[B3LYP-D4/C-PCM] TS1 of aqueous Si-N bond scission by H2O in the SiN cluster model Si(NH2)3-NH2, 4 further explicit waters, in pure water, associative path; at this point: Si-O forms: r(Si–N_leaving) = 1.722 Å, modulus of the imaginary frequency ωi = 112 cm^-1, Si-O distance (forming bond) = 2.585 Å, ∠(forming bond, bond to LG) = 79 °
[B3LYP-D4/C-PCM] third transition state in the aqueous cleavage of the Si-N bond of Si(OH)3-NHSi(OH)3 (a cluster model of silicon nitride) by F⁻ with NH4⁺, 3 further explicit waters, etchant at 1 mol/L, its parts already together, associative path; at this point: Si-N breaks: r(Si–N_leaving) = 2.371 Å, modulus of the imaginary frequency ωi = 154 cm^-1
[B3LYP-D4/C-PCM] second transition state in the aqueous cleavage of the Si-N bond of Si(SiH3)2(NH2)-NHSiH3 (a cluster model of silicon-rich nitride) by water (helped by H3PO4), 3 further explicit waters, etchant at 1 mol/L, associative path; at this point: H transfer: r(Si–N_leaving) = 1.823 Å, modulus of the imaginary frequency ωi = 965 cm^-1
[B3LYP-D4/C-PCM] first intermediate in the aqueous cleavage of the Si-N bond of SiF3-N(SiH3)2 (a cluster model of silicon nitride) by H2O2 (keeping its O-O bond), 3 further explicit waters, etchant at 1 mol/L, associative path; at this point: adduct: r(Si–N_leaving) = 1.730 Å, new Si–O bond length = 1.722 Å, bond angle between the newly attached and departing groups = 123 °
[B3LYP-D4/C-PCM] the third transition state in the aqueous cleavage of the Si-N bond of SiF3-N(CH3)2 (a cluster model of SiCN) by OH⁻, 3 further explicit waters, etchant at 1 mol/L, associative path; at this point: 2 H transfers: r(Si–N_leaving) = 1.983 Å, modulus of the imaginary frequency ωi = 866 cm^-1
[B3LYP-D4/C-PCM] third transition state in the aqueous cleavage of the Si-N bond of Si(NHSiH3)(NH2)2-NH2 (a cluster model of silicon nitride) by HO2⁻ (keeping its O-O bond), 3 further explicit waters, etchant at 1 mol/L, associative path; at this point: Si-N breaks: r(Si–N_leaving) = 2.632 Å, modulus of the imaginary frequency ωi = 100 cm^-1
[B3LYP-D4/C-PCM] second intermediate in the aqueous cleavage of the Si-N bond of Si(NHSiH3)2(OH)-NHSiH3 (a cluster model of silicon nitride) by F⁻ with NH4⁺, 3 further explicit waters, etchant at 1 mol/L, its parts already together, associative path; at this point: adduct: r(Si–N_leaving) = 2.022 Å, new Si–F bond length = 1.737 Å, bond angle between the newly attached and departing groups = 179 °
[B3LYP-D4/C-PCM] the third intermediate in the aqueous cleavage of the Si-N bond of SiF2-NH in the ring SiF2NH(SiH2NH) (a cluster model of silicon nitride) by HF2⁻, 3 further explicit waters, etchant at 1 mol/L, associative path; at this point: adduct: r(Si–N_leaving) = 2.026 Å
[B3LYP-D4/C-PCM] the second transition state in the aqueous cleavage of the Si-N bond of Si(CH2SiH3)(OH)2-NHSiH3 (a cluster model of SiCN) by H3PO4 with H3O⁺, 3 further explicit waters, etchant at 1 mol/L, its parts already together, associative path; at this point: Si-N breaks: r(Si–N_leaving) = 2.619 Å, modulus of the imaginary frequency ωi = 94 cm^-1
[B3LYP-D4/C-PCM] the third transition state in the aqueous cleavage of the Si-N bond of Si(OH)2F-NHSiH3 (a cluster model of silicon nitride) by F⁻ with NH4⁺, 3 further explicit waters, etchant at 1 mol/L, its parts already together, associative path; at this point: Si-N breaks and H transfer: r(Si–N_leaving) = 2.663 Å, modulus of the imaginary frequency ωi = 69 cm^-1
[ωB97X-D3(BJ)] gas-phase formation of SiH3NHN(CH3)2 and HN(CH3)2 from SiH3N(CH3)2 and (CH3)2NNH2 by protonolysis: reacting Si-N bond length in reactant 1 = 1.72 Å, Mayer's bond order for the reacting silicon-nitrogen bond in the first-listed reactant = 1.11, Hirshfeld stockholder charge of the first reactant's silicon atom = 0.34 e, separation between the H and N atoms of the second reactant's reacting bond = 1.01 Å, MBO of the reacting H–N bond in reactant 2 = 0.99
[B3LYP-D4/C-PCM] first intermediate in the aqueous cleavage of the Si-N bond of Si(SiH3)2(NH2)-NHSiH3 (a cluster model of silicon-rich nitride) by water, 3 further explicit waters, in pure water, associative path; at this point: adduct: r(Si–N_leaving) = 1.765 Å, new Si–O bond length = 1.778 Å, bond angle between the newly attached and departing groups = 89 °
[B3LYP-D4/C-PCM] the fifth transition state in the aqueous cleavage of the Si-N bond of Si(OSiH3)2(NH2)-NHSiH3 (a cluster model of silicon oxynitride) by F⁻ with NH4⁺, 3 further explicit waters, etchant at 1 mol/L, its parts already together, associative path; at this point: H transfer: r(Si–N_leaving) = 1.883 Å, modulus of the imaginary frequency ωi = 1082 cm^-1
[ωB97X-D3(BJ)] intermediate of the gas-phase ligand exchange Ir(Me-amd)(CO)2 + SiH3N(CH3)2 → Ir(N(CH3)2)(CO)2 + SiH3N(C(CH3)(NCH3))(CH3), singlet, with both the old and the new bonds; Me-amd: N,N'-dimethylacetamidinate: r(Si–N) for the bond made in the reaction = 1.86 Å, Si–N Mayer BO (bond made in the reaction) = 0.76
[B3LYP-D4/C-PCM] first transition state in the aqueous cleavage of the Si-N bond of Si(NH2)2(OH)-NH2 (a cluster model of silicon nitride) by HO2⁻ (keeping its O-O bond), 3 further explicit waters, etchant at 1 mol/L, associative path; at this point: Si-O forms: r(Si–N_leaving) = 1.741 Å, modulus of the imaginary frequency ωi = 141 cm^-1, Si-O distance (forming bond) = 2.412 Å, ∠(forming bond, bond to LG) = 78 °
[B3LYP-D4/C-PCM] third intermediate of the aqueous H3PO4 etch of Si₃N₄ in which water cleaves the Si-N bond of the cluster SiF3-NHSiF3, 3 further explicit waters, etchant at 1 mol/L, associative path; at this point: adduct: r(Si–N_leaving) = 1.983 Å